DFT results

r2SCAN+D4 run on Br2O [I41/amd] finished: quadrupole resonance frequency of ⁷⁹Br = 490.7 MHz
r2SCAN+D4 run on WOBr4 [I4] finished: quadrupole resonance frequency of ⁷⁹Br = 98.7 MHz